Simulation summary

Within DFT-HSE06, the complex formed by vanadium substituting for Si and Sc substituting for Si in 4H-carborundum (4H polytype, charge +1, spin 1/2, on the quasi-cubic site of Si and the quasi-cubic site of Si, about C1 symmetry, nucleus: Sc with 5 C at 2.08 to 2.94 Å, part of the defect, 2.17 Å from the atom with the most spin) (remark: not checked against measurements) is found to have a quadrupole coupling eQVzz/h of ⁴⁵Sc of -14.1 MHz and a field-gradient asymmetry η of 0.53.